Sn₂Au₂Co (P3m1)
functional: HSE06
mean density of states in a window of roughly ±0.2 eV centred on E_F: 0.362 states/eV per atom
elastic stiffness constant C11: 145.4 GPa
elastic stiffness constant C12: 97.38 GPa
elastic stiffness constant C13: 96.29 GPa
elastic stiffness constant C33: 72.62 GPa
elastic stiffness constant C44: 36.25 GPa